First-principles data

a single W adatom on Mo(110) with Pb in a quarter of its top layer by r²SCAN+rVV10 (remark: the added element's arrangement is assumed) → distance to the closest Mo atom at the transition state for the easiest surface hop 2.17 angstrom, zTS − z_top(clean) for the lowest-barrier hop 1.10 angstrom, atoms-in-molecules (AIM) charge at the saddle point of the minimum-barrier hop 0.02 e, absolute value of the Hirshfeld-projected spin moment on the adatom, easiest-hop TS 0.44 μ_B
single Ti atom adsorbed on the pristine β-Mo2N(001) surface by rev-vdW-DF2 → distance to the closest Mo atom at the energetically most favorable site 2.57 angstrom, perpendicular height over the clean surface's highest atom, in the most favorable site 1.18 angstrom, Bader partial charge at the energetically preferred site 0.66 e, unsigned Hirshfeld spin moment of the adatom in its ground-state adsorption site 0.00 μ_B